Simulation summary

When Al in place of Si at the interface of ScSi(010) on Si(001) (1.69×10¹⁴ per cm²) is calculated with r2SCAN meta-GGA (remark: a nearly equal site gives another shift; the Fermi level reaches a band edge; a lone dopant may differ; an idealized interface; this method failed its lab check), the electron barrier height is 0.02 eV and the Schottky barrier height for holes is 0.76 eV.
We ran HSE06 + SOC on a Hg0.25Mg0.75Se/Hg0.4375Mg0.5625Se heterostructure, pseudomorphic on ZnTe(110) and found that its conduction band offset ΔEc (positive if lower in Hg0.25Mg0.75Se) is -0.332 eV, its valence band offset ΔEv (positive if lower in Hg0.4375Mg0.5625Se) is -0.198 eV, its calculated band gap Eg of Hg0.25Mg0.75Se is 2.043 eV and its calculated band gap Eg of Hg0.4375Mg0.5625Se is 1.512 eV.